First-principles data

Compound  System  Functional  Remark  Average high-frequency dielectric constant ε_∞
tetragonal (P42/nmc) HfO2 with Sc on 12.5% of the cation sites and compensating vacancies on 3.12% of the O sites  clamped to the polar phase's (111) plane at 0% biaxial strain, in its own lowest orientation, one quasi-random Hf28Sc4O62 cell  DFT-r2SCAN  not checked against measurements; the tetragonal cell is distorted, and is tetragonal only on average  4.65
tetragonal (P42/nmc) ZrO2  clamped to the polar phase's (001) plane at +2% biaxial strain, in its own lowest orientation  DFT (LDA)  not checked against measurements; the tetragonal cell is distorted, and is tetragonal only on average  5.21
monoclinic (P21/c) ZrO2 with Y on 6.25% of the cation sites and F on 3.12% of the anion sites  stress-free, one quasi-random Zr30Y2O62F2 cell  DFT (LDA)  not checked against measurements  5.16
polar Pca2₁ phase of HfO2 with 12.5 cat.% Lu and 12.5 cat.% Nb  stress-free, one quasi-random Hf24Lu4Nb4O64 cell  r²SCAN+rVV10  not checked against measurements  4.91
Y-doped tetragonal (P42/nmc) Hf0.5Zr0.5O2 with Y on 6.25% of cation sites and compensating vacancies on 1.56% of O sites  clamped to the polar phase's (001) plane at +1% biaxial strain, in its own lowest orientation, one quasi-random Hf15Zr15Y2O63 cell  DFT (LDA)  not checked against measurements; the tetragonal cell is distorted, and is tetragonal only on average  5.23
vacancy-compensated Lu-doped Pca2₁ Hf0.5Zr0.5O2, Lu on 12.5% of cation sites and vacancies on 3.12% of O sites  stress-free, one quasi-random Hf14Zr14Lu4O62 cell  DFT-HSE06  not checked against measurements  4.41
Co-doped monoclinic Hf0.5Zr0.5O2 (P21/c) with Co on 6.25% of cation sites and charge-compensating vacancies on 3.12% of O sites  stress-free, one quasi-random Hf15Zr15Co2O62 cell  DFT (LDA)  not checked against measurements; the gap is narrow, which makes responses unsure  5.26
gadolinium and cerium co-doped monoclinic HfO2 (P21/c) on 12.5% and 6.25% of cation sites respectively, with 3.12% of O sites vacant for charge compensation  stress-free, one quasi-random Hf26Gd4Ce2O62 cell  DFT-HSE06  not checked against measurements  4.23